According to r²SCAN, the (11$\bar{2}$0) surface plane of Ag$_{2}$CSc$_{2}$ (space group R$\bar{3}$m) (slab thickness = 9.7 Å) has a mean nearest-neighbour distance of 2.397 Å, a slab thickness between the outermost nuclei of 8.249 Å and a shortest interatomic distance d$_{min}$ of 2.119 Å.
According to MGGAC, the (010) surface of Mg3Se2Te (space group Cc) (19.4 Å film) has a computed E$_{g}$ of 3.7 eV.
According to r²SCAN, a Na-for-Sr substitution in O$_{5}$SrV$_{2}$ (space group P2$_{1}$/m) (1/4 substitution) (remark: doubtful) has a total magnetic moment per cell of 0.011 Bohr magnetons and a largest local spin magnetic moment μ$_{spin}$ of 0.760 Bohr magnetons.
At the rev-vdW-DF2 level, Ga$_{2}$Se$_{5}$ (space group C2/m) shows a m$_{h}$* (harmonic average over directions) of 0.743 m0.
At the MACE-MPA-0 (machine-learned potential) level, Hf5Zn3 (space group P4/mmm) shows a bulk elastic modulus of 113 GPa.
According to GGA-PBEsol, Ca$_{2}$CrNbO$_{6}$ (space group P2$_{1}$/c) (remark: not the ground state) has a formation energy of -2.8 eV/atom.
At the r2SCAN+rVV10 level, Cs substituting for Rb (5-fold site) in Rb2SiS3 (space group C2/m) (1 in 12) shows a computed widest gap in the density of states around E$_{F}$ of 3.232 eV and a computed HOMO-LUMO gap of 3.232 eV.
According to GGA-PBEsol, a (100) film of Sr4Sb2N (about 10 Å thick (on the ordered crystal's own axes)) has an average DOS within approximately ±0.2 eV of the Fermi level of 1.077 states/eV per atom.
At the PBEsol+D3 level, an As-for-Te substitution (site 7 of 7) in Hg$_{6}$MgTe$_{7}$ (space group Cm) (1/21 substitution) shows a computed HOMO-LUMO gap of 0.000 eV.
According to r²SCAN, a neutral Sn-on-Nb antisite (site 1 of 2) in Nb4ZnSnC2 (space group P-6m2) (32-atom cell) has an average DOS within approximately ±0.4 eV of the Fermi level of 0.493 states/eV per atom.
According to SevenNet-0 (machine-learned potential), AgCuLi$_{2}$O$_{4}$Sr$_{2}$ (space group C2) has a formation energy of -1.7 eV/atom.
At the r²SCAN level, a C-for-N substitution (site 2 of 5) in Al$_{4}$AsGa$_{2}$N$_{5}$ (space group Cm) (1/10 substitution) shows a unit-cell edge length a of 17.47 Å, a unit cell dimension b of 3.182 Å, a c-axis lattice parameter of 5.343 Å, an average distance from the dopant site to its 4 nearest neighbors of 1.957 Å and a ΔV/V (per-atom volumes) of 0.437 %.
According to LDA, the (11$\bar{2}$0) surface plane of HgTe$_{3}$Zn$_{2}$ (space group P3m1) (slab thickness = 6.6 Å) (remark: doubtful: it includes the strain energy of another functional's geometry) has a surface energy per unit area of 0.4 J/m².
At the HSE level, the neutral Hf vacancy (site 3 of 3) in C$_{4}$Hf$_{3}$Si$_{2}$W$_{3}$ (space group P3m1) (48-site supercell, all Δμ = 0 relative to the elemental phases) (remark: doubtful: it includes the strain energy of another functional's geometry) shows a defect formation enthalpy ΔH$_{f}$ of 6.6 eV.
At the optB86b-vdW level, a Ga-for-Mo substitution in Cr3Si-type Mo$_{3}$Pt (1/24 substitution) shows an average DOS within approximately ±0.4 eV of the Fermi level of 0.979 states/eV per atom.
According to r²SCAN, FeRbS$_{2}$ (space group C2/c) has a net magnetization of 0.8 μB per atom.
According to r²SCAN, AsCdPbSb (space group Cm) has a volume of 33 Å3/atom.
At the optB88-vdW level, a Mo-for-vanadium substitution (15-fold site) in Cr$_{7}$V$_{6}$ (space group R$\bar{3}$m) (1/24 substitution) shows an average DOS within approximately ±0.4 eV of the Fermi level of 1.138 states/eV per atom.
According to HISS, the (110) surface plane of AlRu$_{4}$Ti$_{5}$ (space group P4/mmm) (slab thickness = 8.7 Å) has an average DOS within approximately ±0.2 eV of the Fermi level of 0.515 states/eV per atom.
At the GGA-PBEsol level, the (100) surface plane of AsIn$_{2}$Sb (space group P4/nmm) (slab thickness = 11.3 Å) shows an average DOS within approximately ±0.2 eV of the Fermi level of 0.436 states/eV per atom.
At the GGA-PBEsol level, the neutral Mg vacancy in MgPd$_{5}$Te (space group P4/mmm) (28-atom supercell) shows an average DOS within approximately ±0.4 eV of the Fermi level of 0.394 states/eV per atom.
According to GGA-PBEsol, the (001) surface plane of orthorhombic perovskite calcium ruthenium trioxide (slab thickness = 10.6 Å) (remark: doubtful) has a work function Φ of 4.4 eV.
At the r²SCAN level, Ti6FeIn2 (space group P-62m) shows an average DOS within approximately ±0.4 eV of the Fermi level of 1.095 states/eV per atom.
According to LDA, the (010) surface of IrSb2 (space group P21/c) (6.6 Å film) has a valence band maximum below the vacuum level of 4.8 eV.